a shorted capacitor of polar (Pca21) HfO2 (001) between N-ended VN(111) electrodes (8 cation planes thick, rock-salt VN strained to fit the film, abrupt single-domain model, polarization counted from cubic fluorite) was studied in RPBE on r2SCAN+rVV10 geometries (remark: the same calculation in HSE06 missed its lab check; an electrode reconstructed), where its Schottky barrier for holes ΦBp (P toward the contact) equals 0.51 eV.